With r2SCAN meta-GGA, we obtain for the (101) surface of YPd2B2C (I4/mmm) (ending in Pd over B) a work function of 4.56 eV.
With r2SCAN with HSE06 band edges, we obtain for W incorporated on the Ta sublattice (W_Ta) in Ta2Ca4O9 (P2_1/c) (site 4e at 0.33 0.51 0.16) (remark: further charges may be stable) a unpaired electrons (charge +1) of 0.00, a unpaired electrons (charge 0) of 1, a unpaired electrons (charge -1) of 2 and a unpaired electrons (charge -2) of 3.
With CCSD(T) embedded in RPA+, we obtain for Zn interstitial migration in diamond-cubic carbon (q = +2) a migration barrier (in all three dimensions) of 0.91 eV.
With r2SCAN+rVV10 with HSE06 band edges, we obtain for a Ca antisite on the Ag site (Ca_Ag) in AgLaCaTe3 (P2_1/m) (in the growth that favours it most) a formation energy with Fermi level in mid gap of 1.87 eV.
Calculations on a Sc–Ti defect pair (Sc_Zr–Ti_Zr) in monoclinic zirconium oxide (P2_1/c) with HSE06 hybrid DFT (remark: the host may rearrange around Sc_Zr–Ti_Zr(+1); the host may rearrange around Sc_Zr–Ti_Zr(+2)) yield a transition level above valence band (+2/+1) of 0.32 eV and a transition level below conduction band (+2/+1) of 4.89 eV.
Calculations on a (100) slab of WTbC2 (Pnma) (terminated by C over C and TbW) with r2SCAN meta-GGA yield a tensile surface stress averaged over directions of -4.1 N/m.
With HSE06 hybrid DFT, we obtain for interstitial Bi in LaBi3Se6 (P21/m) (remark: further charges may be stable) a transition level above valence band (+3/+2) of 0.98 eV, a transition level below conduction band (+3/+2) of 0.59 eV, a transition level above valence band (+2/+1) of 1.00 eV, a transition level below conduction band (+2/+1) of 0.57 eV, a transition level above valence band (+1/0) of 1.57 eV and a transition level below conduction band (+1/0) of 0.00 eV.
Calculations on C6H4N3NaO3S (P2_1/c) with r2SCAN+rVV10 yield a computed layer band gap of 3.71 eV and a computed layer least direct gap of 3.72 eV.